First-principles data

Q: What does HSE06 give for K2Na2Hg3MoS8 (P2)?
A: The computed band gap is 1.7 eV.

Task: estimate the r2SCAN+U result for zinc gallium molybdenum oxide (Zn2GaMo3O8) (P43212).
Answer: shear modulus 55 GPa and Young's modulus 148 GPa

Q: What does r2SCAN give for intermetallic FePd6Pb2 (I4/mmm) (remark: the magnetic order is undecided)?
A: The largest atomic moment is 3.49 μB, the magnetisation is 0.30 T, the size of the spin polarisation at Fermi level is 25 % and the lead of parallel spins over the best other order is -2 meV per magnetic atom.

Q: What does r2SCAN give for the intermetallic Zr5Bi3(0001) surface (P63/mcm)?
A: The adsorption energy of whole CH4 in r2SCAN is -0.20 eV.